{"compound": "WMoP2Cl2", "space_group": "P-6m2", "system": "at 3 GPa", "method": "r2SCAN meta-GGA", "computed band gap [eV]": 0.0}
{"compound": "GeSb2Te4", "space_group": "I-4m2", "system": "at 1 GPa", "method": "LAK", "computed band gap [eV]": 0.0}